DFT-PBEsol run on cinnabar (mercury(II) sulfide), Pd substitutional on Hg, substituted fraction x = 1/12 (remark: doubtful: it includes the strain energy of another functional's geometry) finished: substitutional energy = 0.60 eV
DFT-PBEsol run on Al3BP3As in Pmm2, No. 25, C substitutional on As, substituted fraction x = 1/4 finished: substitutional energy = 1.20 eV
optPBE-vdW run on LaY3Ag2 in P4/mmm, No. 123, Ca substitutional on Y (8-fold site), substituted fraction x = 1/12 finished: substitutional energy = -0.08 eV
DFT-PBEsol run on L12 TiPt3, Ta substitutional on Ti, substituted fraction x = 1/8 finished: substitutional energy = 1.04 eV
GAM run on CrNi7 in P4/mmm, No. 123, Mo substitutional on Cr, substituted fraction x = 1/4 (remark: doubtful: it includes the strain energy of another functional's geometry) finished: substitutional energy = -0.96 eV
optPBE-vdW run on BaSr2Ag6 in P6/mmm, No. 191, Zn substitutional on Ag, substituted fraction x = 1/18 (remark: doubtful: it includes the strain energy of another functional's geometry) finished: substitutional energy = 0.02 eV
SCAN+rVV10 run on Si in Ia-3, W substituting for Si, 1 in 64 (remark: doubtful: it includes the strain energy of another functional's geometry) finished: substitutional energy = 2.90 eV
r2SCAN+D4 run on InGaNAs in Pmc21, Si substituting for N, 1 in 8 finished: substitutional energy = 2.12 eV
DFT-HSE06 run on HfMoGe in P31m, No. 157, Sc substitutional on Hf, substituted fraction x = 1/9 finished: substitutional energy = 0.27 eV
WC run on Mg2Zn5O7 in Imm2, No. 44, Al substitutional on Zn (site 1 of 3), substituted fraction x = 1/10 (remark: doubtful: it includes the strain energy of another functional's geometry) finished: substitutional energy = -2.57 eV
DFT (LDA) run on Cd4SiSe6 in Cc, Al substituting for Si, 1 in 4 (remark: doubtful: it includes the strain energy of another functional's geometry) finished: substitutional energy = 0.20 eV
r2SCAN+SOC run on In2SnO5 in Cmcm, Pb substituting for In, 1 in 8 (remark: doubtful: it includes the strain energy of another functional's geometry) finished: substitutional energy = 2.91 eV
rev-vdW-DF2 run on α-tungsten diphosphide, Al substitutional on W, substituted fraction x = 1/12 (remark: doubtful: it includes the strain energy of another functional's geometry) finished: substitutional energy = 1.31 eV
DFT-PBEsol run on HgCdSTe in R3m, As substituting for S, 1 in 7 finished: substitutional energy = 1.05 eV
DFT-PBEsol run on TiTa2Fe3 in P4/mmm, Mn substituting for Fe (14-fold site), 1 in 12 finished: substitutional energy = -0.11 eV
r2SCAN+D3(BJ) run on Zr2TiSe3Te3 in Cm, No. 8, Bi substitutional on Se (next to 3 Zr), substituted fraction x = 1/9 finished: substitutional energy = 2.58 eV